When CeCoAl4Si2 in P4/mmm is calculated with DFT-r2SCAN, the formation energy per atom is -0.48 eV atom⁻¹.

We ran DFT-r2SCAN on the (100) surface of Co2O3 in Pbcn (no spin) and found that its ionisation energy is 5.34 eV.

When BaV₃O₈ in P2₁/m, #11 (gap: HSE06, wavelength: 365, thickness: 500) is calculated with r2SCAN+U with independent particles and HSE06's gap, where absorption reaches 1 per μm (remark: by direct transitions alone, 0.02 eV above the indirect gap), the photon energy at α = 1 × 10⁴ cm⁻¹ is 3.08 eV.

When TaV₃O₆ in R3, #146 is calculated with r2SCAN+U with the gap of HSE06, with independent particles, the film extinction coefficient at 193 nm is 0.81 and the refractive index n of the film at 193 nm is 2.48.

When Ba3BiBr2 in Immm is calculated with r2SCAN+rVV10, the crystallographic density D_x is 5.45 g/cm³, the decomposition energy ΔE_d (compound minus competing phases) is 26 meV atom⁻¹, the cohesive energy is 3.80 eV atom⁻¹ and the density of states at the Fermi level is 0.39 per eV per atom.

We ran r2SCAN, from the optical spectrum on Ruddlesden-Popper Sr₃Fe₂O₇ and found that its Drude plasma energy ħω_p is 2.55 eV.

When Ni2In-type MnNiSi (double counting: fixed, bands: r2scan, kelvin: 600) is calculated with r2SCAN+DMFT at 600 K with a fixed double counting, the relative change in resistivity for a tenfold reduction in the assumed scattering rate is 1 %, the paramagnetic PF (DMFT, 600 K) is 0.6 μW/(cm K²) and the κ_e (DMFT, 600 K) is 7.2 W m⁻¹ K⁻¹.

When a K₄GaAl₂Si₃O₁₂Br(100) slab in Cc, #9 is calculated with DFT-r2SCAN, the E_surf is 0.89 J m-2.

We ran PBEsol, from the optical spectrum on CaCr4C4 in I4/m (wavelength: 555, thickness: 200) and found that its Drude plasma energy ħω_p is 2.28 eV.

We ran PBE0 on Sr₃Hf₂O₇ in Ccce, #68 and found that its computed direct gap E_g^dir is 6.46 eV, its computed E_g (with SOC) is 6.42 eV, its crystallographic density D_x is 6.96 g/cm³ and its decomposition energy ΔE_d (compound minus competing phases) is 11 meV atom⁻¹.

We ran DFT-HSE06 on ZnIn2SnO6 in Ibca and found that its computed direct gap E_g^dir is 2.70 eV, its computed E_g (with SOC) is 2.70 eV, its crystallographic density D_x is 6.86 g/cm³ and its decomposition energy ΔE_d (compound minus competing phases) is 30 meV atom⁻¹.

When NaNdMo₂O₈ in I4̄, #82 is calculated with DFT-r2SCAN (remark: 4f moments left out), the net spin moment is 0.00 Bohr magnetons per atom.

We ran DFT-r2SCAN on Ga₂GeO₅ in P1̄, #2 (temperature: 300) and found that its c-axis lattice thermal conductivity at 300 K from the Boltzmann transport equation with r2SCAN is 10.52 W m⁻¹ K⁻¹.

When Hf₃SiC in Cmcm, #63 is calculated with Eliashberg theory (on r2SCAN's linear response, with PBEsol's spin-orbit correction), the product λ⟨ω²⟩ of EPC constant and mean square phonon frequency in r2SCAN, with any SOC correction is 376 meV² and the ω_ln is 20.2 meV.

We ran HSEsol on SrSn3Se4 in Pm and found that its computed band gap is 0.80 eV.

When Zr₄CN₃ in C2/m, #12 is calculated with DFT-r2SCAN, the net spin moment is 0.00 Bohr magnetons per atom.